{"formula": "shorted metal-ferroelectric-metal structure of Pca2_1 Hf0.5Zr0.5O2(001) with W(110) as top and bottom electrodes", "case": "8 cation planes thick, ordered alloy, bcc W strained to fit the film, abrupt single-domain model, polarization counted from cubic fluorite, with 1/2 O added and 1/2 H added for each outermost cation at its top interface, polarized away from the top interface", "xc": "RPBE on r2SCAN+rVV10 geometries", "remark": "not checked against measurements", "shift in the top-electrode electron injection barrier, referenced to the stoichiometric interface [eV]": 0.02}